## the reaction HCOOH* → HCO* + OH* on Ru(10-15) precovered with 1.2 dmpd per nm², 1.69 nm² cell, dmpd: 2,4-dimethylpentadienyl
rev-vdW-DF2 results
remark: this method missed its lab check on clean surfaces' barriers; the clean surface's cell may differ in width
coverage-induced shift of the transition-state energy from its clean-surface value, both relative to the gas phase: 0.09 eV